Calculations on AgTeO₃ [P2₁/m] with DFT-r2SCAN yield a shear elastic modulus of 37.7 GPa, a Young modulus of 98.1 GPa, a Poisson's ratio of 0.30, a ρ of 6.81 g cm⁻³, a bulk modulus −V(∂P/∂V) of 78.0 GPa and a universal anisotropy index A^U of 0.85.